First-principles data

HSE06-D3(BJ)//r²SCAN+rVV10 run on amorphous SiO2 with 4.1 OH per nm², carrying the product of O-H* + Ru(PhEt)(Et-chd) → O-Ru(PhEt)(Et-chd·H)*, reaction Ru(PhEt)(Et-chd·H)* + H2 → RuH(PhEt)(Et-chd·H)* + H* (with that H on an atom that held the fragment), 1.45 nm² cell (remark: not checked against measurements; a product has no bond to the surface, and might desorb; one patch of a glass that a learned potential made; other bonds change too; the precursor's own reaction is doubtful; the slab has a lower form) finished: reaction energy (from the separated reactants to the adsorbed products) = -0.52 eV
DD-PBE0 on HSE06 geometries run on diamond cubic silicon, cobalt interstitial (Co_i), charge +1, spin 1, about Td symmetry, nucleus: Si with 4 Si at 2.35 to 2.39 Å and 1 Co at 2.43 Å, 2.43 Å from the atom with the most spin, mean of 4 alike (remark: the isotropic part lacks core polarization) finished: isotropic ²⁹Si hyperfine coupling a = -4.98 MHz, axial ²⁹Si hyperfine coupling b (A∥ = a + 2b) = 1.70 MHz
r²SCAN+rVV10//rev-vdW-DF2 run on the reaction CH3CHCH3* → CH3CCH3* + H* on Co/Si-terminated CoSi(100) (remark: the same calculation in rev-vdW-DF2 missed its lab check; the slab's lower magnetic state isn't used) finished: activation barrier from the adsorbed reactant = 0.56 eV
r²SCAN+rVV10 run on aluminum-doped tetragonal HfO2 (space group P42/nmc) with Al on 6.25% of its cation sites and compensating vacancies on 1.56% of its O sites, relaxed lattice parameters and positions (zero stress), one Hf30Al2O63 SQS, no configurational averaging (remark: the tetragonal cell is distorted, and is tetragonal only on average) finished: density = 10.119 g/cm³, effective polar phonon frequency = 252 cm-1
RPBE ΔSCF on r²SCAN+rVV10 geometries run on half-monolayer (2×1) phase of O in triply coordinated sites on Mo(110), surface Mo atom (bonded to O and 10 Mo, and to N of the adsorbate; 1.0 Å below the adsorbate-free surface's top heavy atom) beside intact adsorbed SiMe2(NMe2)2, surface coverage 0.89 nm⁻² (remark: its lab check passed, but had no case like this) finished: core-level Mo 3d5/2 binding energy (from the Fermi level, calibrated to one measured line) = 228.05 eV, core-level Mo 3d5/2 binding-energy shift (relative to the substrate's own line) = 0.16 eV
B2GP-PLYP-D3(BJ)//ωB97X-D3(BJ) run on gas-phase ion-pair formation e⁻ + GeMe3(vinyl) → GeMe2(vinyl)⁺ + CH3⁻ + e⁻ (remark: not checked against measurements) finished: thermochemical threshold energy at 0 K = 9.55 eV
LAK + Landauer transport run on Σ3 (110) twist grain boundary in bcc Ta (remark: the same calculation in r2SCAN missed its lab check) finished: specific resistance = 0.537 fΩ m², mean electron reflection probability = 46.6 %, Landauer conductance per area = 0.8683 ×10¹⁵ S/m²
HSE06 on r²SCAN geometries run on amorphous In-Ga-Zn oxide (In:Ga:Zn = 1:3:6), O atom (bonded to 2 Ga and 1 Zn; to 3 Ga and 1 Zn without the defect; 2.08 Å from the defect) at an O vacancy (charge 0; the missing O was bonded to 2 Ga and 1 Zn; nearest metals Ga at 1.3 Å, Ga at 1.7 Å, Zn at 2.3 Å, Ga at 3.1 Å and Zn at 3.1 Å) (remark: such values missed their lab check; a learned potential made the glass; the sign means little, as η is near 1) finished: quadrupole coupling C_Q of ¹⁷O = 2.98 MHz
r²SCAN ΔSCF on r²SCAN+rVV10 geometries run on bare Rh(111), P atom (in HP; bonded to H, and to 3 Rh of the surface) of reacted PH3 (split into HP (on Rh) and 2 × H (on Rh)), coverage 1.01 per nm² (remark: not checked against measurements; other products may be lower) finished: core-level P 2p3/2 binding-energy shift (relative to P bonded to 3 H in gaseous PH3, after adding the adsorbate-free surface's work function) = -2.62 eV, initial-state part of the P 2p3/2 shift (relative to P bonded to 3 H in gaseous PH3, after adding the adsorbate-free surface's work function) = 1.71 eV, final-state (screening) part of the P 2p3/2 shift (relative to P bonded to 3 H in gaseous PH3, after adding the adsorbate-free surface's work function) = -4.33 eV
LAK on r²SCAN geometries run on amorphous indium gallium oxide with an atomic In:Ga ratio of 1:2, O atom (bonded to 2 In and 2 Ga; 2.99 Å from the defect) at interstitial H (charge -1; as a hydroxyl; nearest metals In at 2.6 Å, In at 2.7 Å, Ga at 2.9 Å, Ga at 3.0 Å and Ga at 3.2 Å) (remark: such values missed their lab check; a learned potential made the glass; metals trap two of the electrons, and in HSE06 such forms are almost never as stable as charge +1; includes a lasting rearrangement of the glass) finished: quadrupole coupling C_Q of ¹⁷O = -1.01 MHz
HSE06 + Boltzmann transport with a constant mean free path run on strontium subnitride (Sr2N) (R-3m, no. 166), geometry optimized at the r²SCAN level (remark: the same calculation in r2SCAN missed its lab check; without dispersion, so weakly bound layers or chains may lie too far apart; so anisotropic that a polycrystal's value can lie far from the mean) finished: ordinary weak-field Hall coefficient at 295 K (negative if electron-like) (field along a) = -3.13 ×10⁻¹⁰ m³/C, ordinary weak-field Hall coefficient at 295 K (negative if electron-like) (field along c) = -5.47 ×10⁻¹⁰ m³/C, ordinary weak-field Hall coefficient at 295 K (negative if electron-like) (averaged over directions) = -3.91 ×10⁻¹⁰ m³/C
RPBE run on Rh self-diffusion along the coincidence interface of Rh(111) with Si-terminated 3C-SiC(111), 4:3 surface unit cells, twist angle 30°, in-plane strain in SiC of 0.7% and 0.7% (remark: the same calculation in r2SCAN missed its lab check; an idealized interface; may depend on the cell's width) finished: formation energy of the Rh vacancy = 1.35 eV
r²SCAN+SOC + Boltzmann transport with a constant relaxation time run on IrLa4Mg (F-43m, no. 216), geometry optimized at the r²SCAN level (remark: the same calculation in r2SCAN missed its lab check on Hall coefficients for a constant mean free path) finished: ordinary weak-field Hall coefficient at 295 K (negative if electron-like) = -19.2 ×10⁻¹⁰ m³/C
HSE06 on r²SCAN geometries run on a-InGaZnO4, Zn atom (with a share of the trapped electrons; neighbours O at 2.08, 2.08, 2.08 and 2.30 Å; nearest metal Zn at 2.53 Å; 1.79 Å from the defect) at an O vacancy holding one H (charge -1; as H on metal; the missing O was bonded to 3 In and 1 Zn; nearest metals Zn at 1.5 Å, Zn at 1.7 Å, Zn at 1.8 Å, Zn at 2.4 Å and Zn at 3.2 Å) (remark: such values missed their lab check; a learned potential made the glass; metals trap two of the electrons, and in HSE06 such forms are almost never as stable as charge +1; includes a lasting rearrangement of the glass) finished: quadrupole coupling C_Q of ⁶⁷Zn = 14.3 MHz, field-gradient asymmetry η = 0.20
HSE06 on r²SCAN+rVV10 geometries run on wurtzite Al0.75Sc0.25N with Zn on 8.33% of the cation sites and O on 8.33% of the anion sites, stress-free, one quasi-random Al32Sc12Zn4N44O4 cell (remark: this method missed its lab check) finished: calculated band gap (counting any defect levels) = 4.42 eV
B3LYP-D4/C-PCM run on second intermediate in the aqueous oxidation of the Ge-Si bond of Ge(GeH3)(SiH3)(OH)-SiH3 (a cluster model of SiGe) by peracetic acid, 3 further explicit waters, etchant at 1 mol/L, multistep oxidation; at this point: with the bond whole finished: Ge-Si distance (bond to the leaving group) = 2.418 Å
ωB97M-V//ωB97X-D3(BJ) run on BBr2 → BBr + Br (gas phase) (remark: not checked against measurements) finished: bond dissociation energy at 0 K = 2.62 eV
harmonic transition-state theory on RPBE//rev-vdW-DF2 run on reaction NiCp2* + H* → Ni(Cp)* + CpH* on Ni/Si-terminated NiSi(111) (remark: the surface itself rearranges; the saddle is only one stage's, and another may be higher; DFT didn't follow the whole path) finished: log10 of the forward rate constant in s⁻¹ (200 °C, per site at unit coverages) = -6.9, log10 of the forward rate constant in s⁻¹ (300 °C, per site at unit coverages) = -3.5, log10 of the forward rate constant in s⁻¹ (400 °C, per site at unit coverages) = -1.0, log10 of the backward rate constant in s⁻¹ (300 °C, per site at unit coverages) = -16.1
r²SCAN+rVV10 run on slab model of the orthorhombic Pca21 Hf0.5Zr0.5O2 (001) surface (free-standing, 12 cation layers), clean slab, c as the polar axis, Hf layers alternating with Zr layers, sides named by the initial, as-cut polarization (remark: this method missed its lab check; the film left that phase as it relaxed, and what it became depends on the search) finished: change from the bulk in the spacing between cation layers 1 and 2 (counted from the polarization's positive face) = 8.0 %, change from the bulk in the spacing between cation layers 2 and 3 (counted from the polarization's positive face) = 4.6 %, change from the bulk in the spacing between cation layers 3 and 4 (counted from the polarization's positive face) = 4.4 %, change from the bulk in the spacing between cation layers 4 and 5 (counted from the polarization's positive face) = 4.8 %, change from the bulk in the spacing between cation layers 5 and 6 (counted from the polarization's positive face) = 4.0 %, change from the bulk in the spacing between cation layers 6 and 7 (counted from the polarization's positive face) = 2.7 %
HSE06 (relaxed in HSE06) run on oxygen vacancy (V_O) in amorphous indium gallium zinc oxide with In:Ga:Zn = 1:4:1, 174-atom model no. 2, EF = E_CBM, chemical potential from ½O2 (remark: a learned potential made the glass; not checked against measurements) finished: lowest formation energy plus long-range migration barrier (charge +2) = 4.24 eV
rev-vdW-DF2 run on Ni(CH3CH(CH2)CH3)Cl adsorbed on Al/Ni-terminated NiAl(110) finished: net Bader charge on the adsorbate = -1.03 e, work function change on adsorption (one adsorbate per 0.94 nm²) = -0.39 eV, highest harmonic wavenumber of the adsorbate = 3000 cm-1
RPBE//rev-vdW-DF2 run on reaction Co(iPr-amd)2* → Co(iPr-amd)* + iPr-amd* on Si-terminated CoSi2(111), iPr-amd: N,N'-diisopropylacetamidinate (remark: may be bound too weakly, as this method favours another spin; the barrier may be far too high, as the path may not begin at the reactant's lowest pose; DFT didn't follow the whole path) finished: energy of the transition state relative to the gas-phase reactant = 1.45 eV
LC-ωPBE-D3(BJ)/SMD//B3LYP-D4 run on the aqueous cleavage of the Zn-O bond of Zn(OH)(H2O)2-OGa(OH)2(H2O) (a cluster model of an oxide of In, Ga, Zn or Sn, such as IGZO or ITO) by water, 3 further explicit waters, in pure water, hydrolysis (remark: this method missed its lab check; includes the metal's uptake of water; the metal may hold too few waters; forms with a further bridge, which can be much lower, were left out) finished: Gibbs energy of the reactant complex relative to the separated reactants (25 °C) = -5.2 kJ/mol, Gibbs energy of the transition state relative to the separated reactants (Zn-O breaks, 25 °C) = 30.8 kJ/mol, Gibbs energy of the product complex relative to the separated reactants (25 °C) = 9.9 kJ/mol
DFT-LDA run on Pca2₁ ZrO2 with 18.8% Al on cation sites, compensated by vacancies on 4.69% of O sites, relaxed lattice parameters and positions (zero stress), one Zr26Al6O61 SQS, no configurational averaging (remark: not checked against measurements; the polar phase is strongly distorted) finished: lattice constant a = 5.137 Å, lattice constant b = 4.973 Å, lattice constant c = 5.002 Å